Simulation summary

We ran DFT-r2SCAN on MgMn4Sc3Ti4O16 (space group P2/m) and found that its volume is 11.5 Å³/atom.
We ran DFT-r2SCAN on Ga6Ca5O14 (space group Cm) and found that its shear modulus is 42 GPa and its Young's modulus is 110 GPa.
When Al2Ni3Mg3 (space group P4/mmm) is calculated with DFT-r2SCAN, the formation energy is -0.36 eV/atom.
We ran DFT-r2SCAN on KLiAl2Si2 (space group P4/nmm) and found that its formation energy is -0.15 eV/atom.
We ran DFT-r2SCAN on Ga3Ta2Zr3C (space group P63/mcm) and found that its phonon-limited resistivity at 300 K along the best direction in r2SCAN is 48.37 μΩ cm, its ratio of the highest to the lowest resistivity by direction in r2SCAN is 2.29, its phonon-limited resistivity at 77 K by Ziman's formula in r2SCAN is 12.67 μΩ cm, its rise of the phonon-limited resistivity with temperature at 300 K in r2SCAN is 0.370 % per K, its Drude lifetime of the electrons at 300 K in r2SCAN is 7.5 fs and its plasma energy in r2SCAN is 2.91 eV.
We ran r²SCAN+rVV10 on Bi3Ra4 (space group I-43d) and found that its shear modulus is 12 GPa and its Young's modulus is 31 GPa.
We ran DFT-r2SCAN on Al7Ti3Si2 (space group Immm) and found that its volume is 15.1 Å³/atom.
We ran the study of a defect (r²SCAN+rVV10, against HSE06's band edges, with one trapped carrier's self-interaction removed) on a substitutional Ag impurity at the Cd site in AlCdMg2LiS5 (space group Cc) and found that its defect's formation energy in mid-gap, under the growth that favours it is -0.07 eV.